Simulation summary

formula	space group	method	heat of formation [eV atom⁻¹]
NbMo	Cmmm, orthorhombic	PBEsol	-0.08